Computed values

| Compound | Functional | E$_{bind}$ [eV] | Memory window (MW) [V] | log10 retention time (s) | log₁₀ of the erasing time in s |
|---|---|---|---|---|---|
| threefold vacancy in HfO2, 5 nm on 2.6 nm of SiO2 | VASP (HSE06 single points, Freysoldt) | 0.000 | 5.18 | 3.48 | -1.10 |